Simulation summary

| formula | space group | theory | electron effective mass m* [m_e] |
|---|---|---|---|
| GeSn3O8 | Immm | GGA-PBEsol | 0.19 |